Crystal  Symmetry  System  experimental value  Theory  Remark  Computed band gap [eV]
ilmenite-type O<sub>3</sub>TiZn (10-11)  -  film 16.7 angstroms in thickness  bulk O3TiZn (R-3): band gap = 3.1 eV  hybrid DFT (HSE06)  -  4.65
BRu (110)  I4<sub>1</sub>md, no. 109  film 4.0 angstroms in thickness  -  DFT (r2SCAN)  doubtful: the gap is so narrow that the bands may be crossed or inverted  0.02
AsRhSc (10-10)  P-62m, no. 189  film 5.7 angstroms in thickness  -  r2SCAN+SOC  -  0.00
B<sub>4</sub>Co<sub>2</sub>Ta  Immm, no. 71  -  -  DFT-PBEsol  -  0.00